r²SCAN predicts that AlF3 (space group P6/mmm) has a magnetization M of 0.0 Bohr magnetons per atom.

r²SCAN+rVV10 predicts that Li2BaMg2GeTe2 (space group R-3m) has a magnetization M of 0.0 Bohr magnetons per atom.

r²SCAN gives KCa2Nb3O10 (space group P2_1) a magnetization M of 0.0 Bohr magnetons per atom.

r²SCAN predicts that GaTi4Si3Se4 (space group P-42m) has a magnetization M of 0.0 Bohr magnetons per atom.

r²SCAN gives C15b ZrNi5 a magnetization M of 0.3 Bohr magnetons per atom.

r²SCAN predicts that Li8CdSn4Te3S10 (space group C2) has a magnetization M of 0.0 Bohr magnetons per atom.

r²SCAN+U+rVV10 predicts that Ni(NO3)2 (space group Pa-3) (remark: the magnetic order is undecided) has a magnetization M of 0.2 Bohr magnetons per atom.

r²SCAN gives BaIrSi (space group Cmce) a magnetization M of 0.0 Bohr magnetons per atom.

r²SCAN+rVV10 predicts that SrGaSbO (space group R3m) has a magnetization M of 0.0 Bohr magnetons per atom.

r²SCAN+rVV10 gives Sr5Ta6O20 (space group P-1) a magnetization M of 0.0 Bohr magnetons per atom.

r²SCAN predicts that Cs2Sc3O2N2 (space group P2_1/m) has a magnetization M of 0.0 Bohr magnetons per atom.

r²SCAN predicts that ZnBeO2 (space group Pna2_1) has a magnetization M of 0.0 Bohr magnetons per atom.

r²SCAN+U+rVV10 gives Ba16SrV7I48 (space group P-1) (remark: the magnetic order is undecided) a magnetization M of 0.3 Bohr magnetons per atom.

r²SCAN gives Ru5ZnAl7 (space group Cmmm) a magnetization M of 0.0 Bohr magnetons per atom.

r²SCAN predicts that Hf5ZrC6 (space group C2/m) has a magnetization M of 0.0 Bohr magnetons per atom.

PBEsol predicts that AcB6 (space group Pm-3m) has a magnetization M of 0.0 Bohr magnetons per atom.

r²SCAN predicts that UFe2SiC (space group Cmcm) has a magnetization M of 0.0 Bohr magnetons per atom.

r²SCAN predicts that Hf5NbC6 (space group P3_112) has a magnetization M of 0.0 Bohr magnetons per atom.

r²SCAN+rVV10 predicts that SiHSeF (space group Pm) has a magnetization M of 0.0 Bohr magnetons per atom.

r²SCAN predicts that RbCu2I3 (space group Cmcm) has a magnetization M of 0.0 Bohr magnetons per atom.

r²SCAN predicts that Zr3Nb2MnGe3 (space group Pmmn) has a magnetization M of 0.0 Bohr magnetons per atom.

r²SCAN gives Li2ZrO3 (space group Cmmm) a magnetization M of 0.0 Bohr magnetons per atom.

r²SCAN gives BeB2 (space group P-3m1) a magnetization M of 0.0 Bohr magnetons per atom.

HSE06 predicts that ZnO has a magnetization M of 0.0 Bohr magnetons per atom. Measurements on ZnO (P63mc) find a saturation moment per atom of 0.0045 μB (298 K, defect-induced, 480 nm sputtered oxygen-tuned film; thicker films diamagnetic, SQUID magnetometry).